{"compound": "UAl", "space_group": "Cmcm", "system": "element: Al", "method": "r²SCAN", "mean screening shift of the Al 2p3/2 core level [eV]": 0.06}